DFT results

r2SCAN+rVV10 shifted to the HSE06 gap run on C10H13N5O4 (space group P2_1, no. 4) finished: direct absorption onset at α = 1 μm⁻¹ = 4.75 eV, calculated offset of the absorption onset above the band gap = 0.02 eV, direct absorption onset at α = 10 μm⁻¹ = 4.75 eV, optical absorption coefficient for vertical transitions at a wavelength of 589 nm = 0.00 per μm, ideal PCE at 0.5 μm absorber thickness (direct transitions only) = 0.0 %
r2SCAN+rVV10 run on Ag6TaVSe8 (space group P-4m2, no. 115) finished: avg. Bader vol. (Ag) = 23.2 Å³, avg. Bader vol. (Ta) = 15.2 Å³, avg. Bader vol. (V) = 10.9 Å³, avg. Bader vol. (Se) = 34.9 Å³